Calculated properties

Al3NAs2 (I-4m2) was studied in PET-OMAD-S (machine-learned potential), where its atomic volume equals 18 A^3/atom.

Within GW (G0W0@PBEsol), β-SrBr2 (Fm-3m) is found to have a calculated E_g of 6.3 eV.